Crystal & Symmetry & System & Method & Remark & Result \\
\hline
AlInS$_{4}$Sr & Cmcm & - & r2SCAN+rVV10 and r2SCAN & - & strongest infrared line 418 cm-1; strongest infrared line's intensity 634 km/mol; total infrared intensity 2694 km/mol; highest polar longitudinal frequency 496 cm-1 \\
BiInTe$_{3}$ & P2$_{1}$/m & - & r2SCAN with spin–orbit coupling & The undoped crystal's own electrons and holes change the coefficient by 10 μV/K or more up to 10¹⁹ per cm³ at 300 K, up to 10²⁰ at 600 K and up to 10²⁰ at 900 K, and the second set's often at heavier doping and lower temperature too. Those values, of which some even have their sign reversed, hang on the gap, and on giving electrons and holes the same relaxation time. r2SCAN usually makes a gap too narrow. HSE06 gives these bands a gap of 0.24 eV & undoped Seebeck coefficient with scattering by density of states (300 K) -236 μV/K; undoped Seebeck coefficient with scattering by density of states (600 K) -156 μV/K; undoped Seebeck coefficient with scattering by density of states (900 K) -124 μV/K \\
ClMnO$_{6}$Se$_{2}$Sm & P$\bar{1}$ & - & r2SCAN+U & - & rms displacement at 298 K (Se, a) 0.096 Å; rms displacement at 298 K (Se, b) 0.087 Å; rms displacement at 298 K (Se, c) 0.099 Å; rms displacement at 298 K (Cl, a) 0.118 Å; rms displacement at 298 K (Cl, b) 0.119 Å; rms displacement at 298 K (Cl, c) 0.116 Å \\
N$_{2}$U & Fm$\bar{3}$m & - & HSE06 with spin–orbit coupling & - & undoped Seebeck coefficient with scattering by density of states (900 K) 86 μV/K \\
O$_{6}$SbSr$_{2}$Y & P2$_{1}$/c & conduction electrons & HSE06 with spin–orbit coupling & - & Seebeck coefficient at 900 K (doping 1e+18 per cm³) -562 μV/K; Seebeck coefficient at 900 K (doping 1e+19 per cm³) -367 μV/K; Seebeck coefficient at 900 K (doping 1e+20 per cm³) -200 μV/K; Seebeck coefficient at 900 K (doping 1e+21 per cm³) -103 μV/K \\
Cu$_{2}$O$_{2}$ScSe$_{2}$Y & P4mm & conduction electrons & r2SCAN with spin–orbit coupling & The undoped crystal's own electrons and holes change the coefficient by 10 μV/K or more up to 10¹⁸ per cm³ at 900 K, and the second set's often at heavier doping and lower temperature too. Those values hang on the gap, and on giving electrons and holes the same relaxation time. r2SCAN usually makes a gap too narrow. HSE06 gives these bands a gap of 2.10 eV & highest power factor over relaxation time (300 K) 7.4 ×10¹⁰ W/(m K² s); highest power factor over relaxation time (600 K) 17 ×10¹⁰ W/(m K² s); highest power factor over relaxation time (900 K) 26 ×10¹⁰ W/(m K² s) \\
AlGa$_{3}$P$_{4}$ & I$\bar{4}$2m & - & r2SCAN & - & specific heat at 300 K 0.478 J/(g K) \\
BGaH$_{6}$ & C2/c & - & HSE06 & - & electronic permittivity 2.88; refractive index 1.70; birefringence 0.127; reflectance below the gap 0.067; electronic polarisability 7.18 Å³ per formula unit \\